{"formula": "barium thioaluminate(100)", "sg": "I422", "case": "thickness t = 3.8 Å", "xc": "HSE06", "calculated band gap E_g [eV]": 3.96, "observed": "bulk BaAl2S4 (cubic, Pa-3): band gap 4.1 eV"}
{"formula": "In2Te", "case": "slab cut parallel to the (110) plane, ~12 Å thick, outermost In replaced by Ag", "xc": "HISS", "calculated band gap E_g [eV]": 0.00}